Calculated properties

We ran DFT-PBEsol on a Si_Ga center (site 2 of 3) in GaAlSb2 (Pm, No. 6) (1 out of 6) and found that its substitution energy is 1.16 eV. We ran DFT-PBE on a Sn_P center in TaPO5 (C2/c, No. 15) (1 out of 4) (remark: doubtful: it includes the strain energy of another functional's geometry) and found that its substitution energy is 5.76 eV.